Simulation summary

LDA+SOC predicts that a sheet of YSiTe3 (space group P-31m) (3 layers) has a calculated band gap of 0.6 eV.